Calculated properties

Cd4TeSe3 in P-43m, temperature: 300, carriers: electrons, doping: 18 | DFT (r2SCAN) | ratio of the maximum n-type power factor along the best axis to the worst-axis power factor at the same carrier concentration (AMSET, 300 K): 1.0 | maximum n-type thermoelectric figure of merit at 300 K for an assumed κ_L: 0.14 | conduction-band deformation potential: 3.9 eV | ε_inf specified in the AMSET settings: 6.9
ZrTe2O8 in C2/c, no. 15, temperature: 300, carriers: electrons, doping: 19 | DFT (r2SCAN) | ratio of the maximum n-type power factor along the best axis to the worst-axis power factor at the same carrier concentration (AMSET, 300 K): 1.4 | maximum n-type thermoelectric figure of merit at 300 K for an assumed κ_L: 0.10 | conduction-band deformation potential: 6.1 eV | ε_inf specified in the AMSET settings: 4.4 | static dielectric constant used in AMSET: 12.8 | effective phonon energy for polar optical scattering: 67 meV
Ba3ThTe7 in Imm2, no. 44, temperature: 300, carriers: electrons, doping: 19 | DFT (r2SCAN) | ratio of the maximum n-type power factor along the best axis to the worst-axis power factor at the same carrier concentration (AMSET, 300 K): 1000 | maximum n-type thermoelectric figure of merit at 300 K for an assumed κ_L: 0.23 | conduction-band deformation potential: 4.2 eV | ε_inf specified in the AMSET settings: 8.2